Simulation summary

RPBE run on one adsorbed Cl atom on an Ni(111) substrate finished: adatom–Ni bond length (shortest) at the most stable site = 2.32 Å, h_ad at the global-minimum site (zero at the clean surface's outermost atom) = 1.83 Å, net Bader charge at the lowest-energy adsorption site = -0.49 e, magnitude of the Hirshfeld atomic spin population N↑ − N↓ of the adatom at the minimum-energy site = 0.07 μ_B, energy in the hcp hollow less that in the fcc hollow = 0.052 eV